| crystal | symmetry | theory | result |
|---|---|---|---|
| YPt4Ga | Cmcm | r2SCAN | density of states at the Fermi energy including spin-orbit interaction 0.39 per eV per atom |
| Cs2SrU2O7 | I4/mmm | r2SCAN+U shifted to the HSE06 gap | direct absorption onset at α = 1 μm⁻¹ 5.15 eV; computed absorption onset energy minus bandgap 1.39 eV; direct absorption onset at α = 10 μm⁻¹ 5.42 eV; absorption coefficient at 589 nm from direct transitions 0.00 per μm; η_max of an ideal 0.5 μm thick solar cell (direct transitions only) 0.1 % |
| Mg2CaF6 | C2/m | r2SCAN | ratio of bulk modulus to shear modulus 2.08; longitudinal sound velocity 6.42 km/s; v_t 3.48 km/s; average sound speed v_avg 3.88 km/s; T_D 491 K; minimum lattice contribution to the thermal conductivity 1.3 W/(m·K) |
| NpGaCs2Br6 | C2/m | r2SCAN+rVV10 | electron effective mass at 5° from the normal to the bc plane 37 m0; effective electron mass at 5° to the c direction 47 m0; m_e*[010] 47 m0 |
| AlW5V6 | Immm | r2SCAN | mean Bader atomic volume of vanadium 10.5 Å^3; mean Bader atomic volume of tungsten 19.5 Å^3; mean Bader atomic volume of aluminum 11.9 Å^3 |
| VWB2 | Amm2 | r2SCAN | density of states at the Fermi energy including spin-orbit interaction 0.42 per eV per atom; cohesive energy with SOC 6.84 eV/atom |
| ZnMgRb2Cl6 | R-3m | r2SCAN+rVV10 | Rb 4p orbital occupancy per atom 6.0; band center ε_4p − E_VBM of occupied Rb states -8.57 eV; Zn 3d orbital occupancy per atom 10; band center ε_3d − E_VBM of occupied Zn states -5.02 eV; Cl 3p orbital occupancy per atom 5.7; band center ε_3p − E_VBM of occupied Cl states -1.39 eV |
| Zn2ScY2 | P4/mbm | r2SCAN | average on-site plus induced spin moment μ_s per Sc 0.57 Bohr magnetons |